{"compound": "GaInO₆Te", "space_group": "No. 163", "method": "DFT-r2SCAN", "average on-site IFC (In) [N/m]": 211, "average on-site IFC (Ga) [N/m]": 298, "average on-site IFC (Te) [N/m]": 767, "average on-site IFC (O) [N/m]": 249}
{"compound": "beta-lithium arsenate", "system": "T/K = 600", "method": "DFT-r2SCAN", "lattice contribution to the thermal conductivity along a within one grain of size 100 nm [W/mK]": 5.4, "lattice contribution to the thermal conductivity along b within one grain of size 100 nm [W/mK]": 4.0, "lattice thermal conductivity along the c axis within a single 100 nm grain [W/mK]": 6.4}
{"compound": "SrMnN2", "space_group": "P21/c", "method": "r2SCAN+U and HSE06", "vibrational frequency with the highest IR intensity [cm^-1]": 628, "intensity of the strongest IR band [km/mol]": 913, "infrared intensity sum [km/mol]": 3865, "highest polar LO phonon frequency [cm^-1]": 711}
{"compound": "Bi₂BrNdO₄", "space_group": "No. 123", "method": "DFT-r2SCAN", "average frequency weighted by the Nd partial VDOS [cm^-1]": 141, "average frequency weighted by the Bi partial VDOS [cm^-1]": 110, "average frequency weighted by the O partial VDOS [cm^-1]": 379, "average frequency weighted by the Br partial VDOS [cm^-1]": 79}